Computed values

With ωB97X-D3(BJ), we obtain for gaseous AlH(NEtMe)⁻ (singlet, anion of: (ethylmethylamido)hydridoaluminium) a zero-point energy of 3.135 eV.
Calculations on gaseous TiCp2Me2⁺ (doublet, cation of: bis(cyclopentadienyl)dimethyltitanium) with ωB97X-D3(BJ) yield a zero-point energy of 6.601 eV.
Calculations on gaseous Mn(iPr-amd) (name: (N,N'-diisopropylacetamidinato)manganese) with ωB97X-D3(BJ) yield a zero-point energy of 6.676 eV.
With ωB97X-D3(BJ), we obtain for gaseous Co(NMe2)2 (name: bis(dimethylamido)cobalt) a zero-point energy of 4.444 eV.